{"formula": "GaInO₄Zn", "sg": "R3m", "case": "tin on the zinc site (Sn(Zn)), ordered model, q = +2, n_def = 1×10²⁰ cm⁻³, without phonon-carrier scattering", "xc": "r2SCAN + T-matrix and Boltzmann transport", "remark": "this method missed its lab check on dopants that give free carriers; the defect's scattering is probably a little low; the real, disordered material conducts heat much less well", "mean phonon scattering rate at 0.5 THz due solely to defect-induced IFC changes [ns⁻¹]": 0.0068, "mean phonon scattering rate at 1 THz due solely to defect-induced IFC changes [ns⁻¹]": 0.14, "mean phonon scattering rate at 1.5 THz due solely to defect-induced IFC changes [ns⁻¹]": 1.1}